First-principles data

| crystal | space group | case | functional | remark | result |
|---|---|---|---|---|---|
| the gas-phase dissociative ionization e⁻ + Ta(NtBu)(NEt2)3 → Ta(NtBu)(NEt2)2 + NEt2⁺ (rearranged) + 2 e⁻ | - | - | B2GP-PLYP-D3(BJ)//ωB97X-D3(BJ) | not checked against measurements | thermodynamic threshold energy at 0 K 9.20 eV |
| hexagonal Hf | P6₃/mmc | 1/3[1̄21̄0](101̄0) slip, under 2% tensile biaxial strain in the plane | RPBE on r2SCAN geometries | not checked against measurements | unstable stacking-fault energy, relaxed only along the normal 466 mJ/m² |
| HF-induced Si–Si bond breaking in water at a SiH(OH)-Si edge position of the H-passivated Si10 cage mimicking Si(100) | - | 3 further explicit waters, etchant at 1 mol/L, associative path | ωB97M-V/SMD//B3LYP-D4 | this method missed its lab check | Gibbs free energy barrier at 25 °C (largest rise from the reactants or any preceding minimum) 66.6 kJ/mol; log10 k (Eyring, per bond, k in s⁻¹, 25 °C, 1 M etchant) 1.1; log_10 of the per-bond second-order Eyring rate constant (M⁻¹ s⁻¹) at 25 °C in the dilute limit 1.1 |
| gaseous GeMeF⁺ | - | doublet, cation of: fluoro(methyl)germanium | ωB97X-D3(BJ) | - | Hirshfeld partial charge on germanium 0.87 e; Hirshfeld (stockholder) charge of the coordinated methyl group 0.27 e; Hirshfeld partial charge on fluorine -0.14 e; spin population (Hirshfeld) of the germanium atom 0.56; Hirshfeld spin on the Me ligand 0.37; spin population (Hirshfeld) of the fluorine atom 0.07 |
| clean Ru(0001) | - | tricarbonyl(trimethylenemethane)ruthenium adsorbed on a full inhibitor layer of 1,3-dimethylimidazol-2-ylidene (bound by IMe → C5H7N2* + ½ H2; 3.8 per nm²), 1.57 nm² cell, gas at 10 Pa | transition-state theory on rev-vdW-DF2//r2SCAN+rVV10 | not checked against measurements; with estimated vibrations | log10 of the equilibrium site occupancy (fraction of sites) by the intact molecule at 250 °C, neglecting reactions -10.2 |
| non-crystalline In-Zn oxide of metal composition In:Zn = 2:1 | - | O atom (bonded to 3 In; 3.14 Å from the defect) at interstitial H (charge +1; as a hydroxyl; nearest metals In at 2.6 Å, Zn at 2.6 Å, In at 2.7 Å, In at 3.1 Å and In at 3.2 Å) | r²SCAN | not checked against measurements; a learned potential made the glass; includes a lasting rearrangement of the glass; without the cell's charged background, about 0.2 eV higher per unit of positive charge; with the core hole its sign may differ | initial-state O 1s core-level binding energy shift relative to the O average in the defect-free film -0.22 eV; ΔEB(O 1s, initial state) with respect to the same site in the defect-free cell 0.18 eV |
| hydroxylated m-ZrO₂(1̄11) with 4.5 × 10¹⁴ bridging OH/cm² | - | H2O adsorbed on a full inhibitor layer of bis(dimethylamino)dimethylsilane (bound by SiMe2(NMe2)2 + H* → SiC4H12N* + C2H7N; 2.3 per nm²), 1.33 nm² cell | transition-state theory on optB88-vdW//r2SCAN+rVV10 | r2SCAN+rVV10 missed its lab check on layers' densities and losses | kB T² d ln k_des/dT for molecular desorption at 250 °C 0.86 eV; log10 of the rate constant for non-dissociative desorption in s⁻¹ at 150 °C 6.4; log10 of the rate constant for non-dissociative desorption in s⁻¹ at 250 °C 8.3; log10 of the rate constant for non-dissociative desorption in s⁻¹ at 350 °C 9.7; log10 of the rate constant for non-dissociative desorption in s⁻¹ at 450 °C 10.6 |
| trigonal Pt₂Al₃ | P3̄m1 | vacancy on the Al sublattice, the 2d Al site | r2SCAN + defect scattering theory | not checked against measurements | Δρ0,avg/c in the dilute limit 13.8 μΩ cm per at.%; Δρ0,a/c in the dilute limit 8.91 μΩ cm per at.%; c-axis residual resistivity per atomic percent in the dilute limit 23.7 μΩ cm per at.% |
| hydroxylated rutile SnO2(110), with 4.7 terminal OH and 4.7 bridging OH per nm² | - | reaction O-InMe2* + H2O → O-InMe(OH)* + CH4 (co-reactant's ligand exchange; following O-H* + InMe3 → O-InMe2* + CH4; the grafted In is bonded to one O and one OH of the surface), 1.29 nm² cell | r2SCAN+rVV10 | this method missed its lab check on barriers; a lower path may exist; sensitive to the slab's thickness | activation barrier relative to the adsorbed state 1.06 eV; transition-state energy relative to the separated reactants 0.30 eV; reverse activation barrier measured from the adsorbed final state 1.49 eV |
| monoclinic HfO₂ | - | H–Si complex (Hᵢ–Si_Hf), charge +1, C1 symmetry, atom: the defect's Si, with 4 O as neighbours | r²SCAN | - | on-site force constant along the stiffest axis (all other atoms fixed) 45.6 eV/Å²; intermediate principal value of the onsite force-constant tensor Φii (all other atoms clamped) 43.4 eV/Å²; self-force constant along the softest principal axis with the rest of the lattice frozen 31.2 eV/Å² |
| RuF₂Cl → RuF₂ + Cl (gas phase) | - | - | r2SCAN-D4//ωB97X-D3(BJ) | not checked against measurements | bond dissociation energy at 0 K 2.76 eV |
| Ce-substituted Pca2₁ Hf₀.₅Zr₀.₅O₂, 6.25% of cation sites | - | (001) film at -2% biaxial strain, one quasi-random Hf15Zr15Ce2O64 cell, uniform polarization reversal through the tetragonal structure | HSE06 on r2SCAN+rVV10 geometries | - | computed bandgap energy (at the transition state) 4.22 eV |